Compound	System	Method	Remark	Piezoelectric coupling coefficient kt^2 [%]
Li-Al co-doped wurtzite ZnO with 16.7% Li and 16.7% Al on the cation sites	fully relaxed, single Zn₃₂Li₈Al₈O₄₈ SQS	HSE06	not checked against measurements	7.9
Ca-V co-doped wurtzite AlN with 8.33% Ca and 4.17% V on the cation sites	fully relaxed, single Al₄₂Ca₄V₂N₄₈ SQS	r2SCAN+rVV10	this method missed its lab check	8.0
wurtzite-type Al₀.₇₅Sc₀.₂₅N containing Si at 6.25% of cation sites and charge-balancing cation vacancies at 2.08% of cation sites	(0001) film, biaxial strain ε = +1%, one quasi-random cation arrangement in an Al₃₂Sc₁₂Si₃N₄₈ cell	r2SCAN	the same calculation in r2SCAN+rVV10 missed its lab check	19.1
Li-Nb co-doped wurtzite GaN with 12.5% Li and 12.5% Nb on the cation sites	fully relaxed, single Ga₃₆Li₆Nb₆N₄₈ SQS	HSE06	not checked against measurements; functionals disagree widely	0.6
wurtzite Al₀.₆₇Sc₀.₃₃N with 8.33% La on the cation sublattice	(0001) film, biaxial strain ε = -2%, one quasi-random cation arrangement in an Al₂₈Sc₁₆La₄N₄₈ cell	PBEsol	the same calculation in r2SCAN+rVV10 missed its lab check	12.4
wurtzite Al0.67Sc0.33N with Y on 8.33% of the cation sites	(0001) film at 0% biaxial strain, one quasi-random Al28Sc16Y4N48 cell	r2SCAN	the same calculation in r2SCAN+rVV10 missed its lab check	20.5
Ca-Si co-doped wurtzite AlN with 12.5% Ca and 12.5% Si on the cation sites	fully relaxed, single Al₃₆Ca₆Si₆N₄₈ SQS	HSE06	the same calculation in r2SCAN+rVV10 missed its lab check	6.7
wurtzite GaN with Mg on 4.17% of the cation sites and O on 4.17% of the anion sites	stress-free, one quasi-random Ga46Mg2N46O2 cell	r2SCAN+rVV10	not checked against measurements	1.9
wurtzite Al₀.₇₅Sc₀.₂₅N with 12.5% Y on the cation sublattice	fully relaxed, single Al₃₀Sc₁₂Y₆N₄₈ SQS	LDA	the same calculation in r2SCAN+rVV10 missed its lab check	24.6
wurtzite Al0.67Sc0.33N with Mg on 2.08% of the cation sites and Ti on 2.08% of the cation sites	stress-free, one quasi-random Al30Sc16TiMgN48 cell	LDA	the same calculation in r2SCAN+rVV10 missed its lab check	29.3
Ca-Zr co-doped wurtzite AlN with 12.5% Ca and 12.5% Zr on the cation sites	fully relaxed, single Al₃₆Ca₆Zr₆N₄₈ SQS	PBEsol	the same calculation in r2SCAN+rVV10 missed its lab check	15.1
wurtzite Al₀.₈₃Sc₀.₁₇N with 8.33% Y on the cation sublattice	fully relaxed, single Al₃₆Sc₈Y₄N₄₈ SQS	r2SCAN	the same calculation in r2SCAN+rVV10 missed its lab check	13.9